First-principles data

compound	theory	work of separation [J/m²]	shortest distance across [Å]	interface dipole [eV]
cubic copper(I) iodide (110)/B2 thallium chloride (110) junction	r²SCAN+rVV10	0.261	2.27	0.469